Calculated properties

In the lab, Sc2S3 (Fddd) shows a band gap of 2.78 eV. Within optPBE-vdW, Sc₂S₃ in P1̄, triclinic is found to have a calculated maximum gap around the Fermi energy of 1.280 eV and a calculated gap between the highest occupied and lowest unoccupied levels of 1.280 eV.

The (010) facet of PbHfO₃ in P2₁/m, monoclinic (d_slab = 5.1 Å) was studied in r2SCAN, where its VBM depth below vacuum equals 5.73 eV.

The (100) facet of PtPb₂ in I4/mcm, tetragonal (d_slab = 10.5 Å) was studied in HSE06 (remark: doubtful), where its vacuum work function equals 3.77 eV.

fluorite-type PtIn₂ was studied in r2SCAN, where its density of states within about 0.2 eV of the Fermi energy equals 0.362 states/eV per atom and its avg. Fermi velocity vF equals 11.94 10⁵ m/s.

The (101̄0) facet of CaAg₂In in P6₃/mmc, hexagonal (d_slab = 8.2 Å) was studied in WC, where its vacuum work function equals 3.03 eV.

Within TM, a 2D form of Ni₂SnTe₂ in P6₃/mmc, hexagonal (3-layer-thick film) is found to have a density of states within about 0.2 eV of the Fermi energy of 0.610 states/eV per atom.

Substitutional Mn (11-fold site) in Ti in P6/mmm, hexagonal (on 1 of 36 sublattice sites) was studied in r2SCAN, where its substitutional energy equals 0.57 eV.

Within HSE06, CdC₂O₄ in P2₁/c, monoclinic is found to have an a of 5.926 Å, a cell parameter along the b axis of 5.401 Å and a c of 6.493 Å.